We ran r²SCAN + spin-orbit coupling on NASICON-type Na$_4$Fe$_2$(PO$_4$)$_3$ and found that its MAE/V is -0.99 MJ/m³ and its magneto-crystalline anisotropy energy E$_{MCA}$ is -0.75 meV per magnetic atom.